DFT results

## CdZnSeTe [R3m]
LDA results
a-axis lattice constant: 4.218 Å
length of lattice vector c: 21.05 Å
crystallographic density Dx: 5.905 g cm⁻³
average distance from each atom to its closest neighbor: 2.554 Å
minimum interatomic distance: 2.522 Å

## mäkinenite (NiSe), neutral Se_Ni, 30-atom host supercell
PBEsol results
average DOS within approximately ±0.4 eV of the Fermi level: 0.580 states/eV per atom

## YAl3N4 [C2/m], (100) surface, 14.8 Å film
PBEsol results
E_vac − E_VBM: 3.73 eV

## (11-20)-oriented NbMoN2 surface [P-6m2], d_slab = 7.2 Å
r2SCAN results
average DOS within approximately ±0.2 eV of the Fermi level: 0.495 states/eV per atom

## BiSbTe3 [Cm], 2D sheet, 2 monolayers
r²SCAN+D3(BJ)-ATM results
remark: doubtful
E_vac − E_CBM: 4.22 eV

## (10-10)-oriented MnZnSe2 surface [P-3m1], d_slab = 9.8 Å
LDA results
magnetization M: 1.21 Bohr magnetons per atom

## In4AlPAs4 [Cm]
PBE results
a-axis lattice constant: 7.409 Å
b-axis length: 4.278 Å
length of lattice vector c: 17.65 Å

## In2AlGa3Se4S2, 2D sheet
r2SCAN results
calculated VBM–CBM gap: 2.25 eV

## TaSiC2 [P3m1], (11-20) surface, 9.6 Å film
MACE-MPA-0 (machine-learned potential) results
surface energy γ: 1.64 J/m^2

## SnBiSbTe4 [R3m], 2D sheet, 2 monolayers
rVV10 results
harmonic mean of the directional hole effective masses: 0.462 m_e

## MgZnGe2O6 [R3], Ga_Ge (site 2 of 2), doped with 12.5% gallium
PBE results
a-axis lattice constant: 5.040 Å
length of lattice vector c: 13.98 Å
average bond length at the dopant site (6 nearest neighbors): 2.006 Å
change in average atomic volume: 0.330 %

## (1 0 0)-oriented WGeSi surface [Cmmm], d_slab = 7.0 Å
PBE results
average DOS within approximately ±0.2 eV of the Fermi level: 0.654 states/eV per atom

## TiSSe [P3m1], Cl_Se (site 3 of 3), substitution level 1/12
PBE+D3(BJ) results
a-axis lattice constant: 3.414 Å
length of lattice vector c: 17.27 Å
average bond length at the dopant site (3 nearest neighbors): 2.509 Å
change in average atomic volume: 0.395 %

## (0 0 1)-oriented CuS surface [Cmcm], d_slab = 21.1 Å
LDA results
average distance from each atom to its closest neighbor: 2.163 Å
height difference between the highest and lowest nuclei in the film: 18.48 Å
minimum interatomic distance: 2.097 Å

## A-type La2O3, Cl_O (4-fold site), substitution level 1/18
PBEsol results
ΔE_sub: 4.57 eV

## Cd3Se2Te [P63mc]
PBEsol results
atomic volume: 30.2 A^3/atom

## (1 0 0)-oriented Sr2LaTaAs4 surface [C2/m], d_slab = 7.1 Å
PET-MAD-S 1.6 (machine-learned potential) results
surface energy γ: 1.32 J/m^2

## (0 0 1)-oriented AlSc2N3 surface [I4/mmm], d_slab = 13.1 Å
r²SCAN+rVV10 results
calculated Eg^dir: 0.505 eV

## YScSi2O7 [C2], neutral O interstitial, 33-atom cell
r2SCAN results
max. displacement of host atoms: 0.830 Å

## half-Heusler YNiBi [F-43m], Pb_Bi, substitution level 1/8
TPSS results
remark: doubtful: it includes the strain energy of another functional's geometry
ΔE_sub: 0.76 eV

## (1 0 0)-oriented theta-Al2O3 surface [C2/m], d_slab = 11.5 Å
WC results
E_vac − E_VBM: 7.06 eV

## LiPd2Tl [I4/mmm], Cd_Tl, substitution level 1/8
MACE-MPA-0 (machine-learned potential) results
ΔE_sub: -0.24 eV

## (0 0 1)-oriented rocksalt SrO surface [Fm-3m], d_slab = 15.6 Å
SevenNet-0 (machine-learned potential) results
surface energy γ: 0.46 J/m^2

## Al2GaPAs2 [P1]
PBE+D3 results
remark: doubtful: it includes the strain energy of another functional's geometry
formation enthalpy: -0.49 eV/atom